{"compound": "Mo(110), with half a layer of O in threefold hollows (2×1)", "system": "surface Mo atom (bonded to 2 O and 10 Mo, and to C of the adsorbate; 0.9 Å below the adsorbate-free surface's top heavy atom) beside intact adsorbed hexafluoroacetylacetone (enol), coverage 0.89 per nm²", "method": "r2SCAN ΔSCF on r2SCAN+rVV10 geometries", "remark": "its lab check passed, but had no case like this; at best metastable, as a reacted form is lower", "EB(Mo 3d5/2) (EF = 0, calibrated to one experimental line) [eV]": 228.30, "Mo 3d5/2 binding energy shift relative to the substrate peak [eV]": 0.41, "Mo 3d5/2 CLS in the initial-state approximation, relative to the substrate peak [eV]": 0.51, "final-state term of ΔEB(Mo 3d5/2) relative to the substrate peak [eV]": -0.10}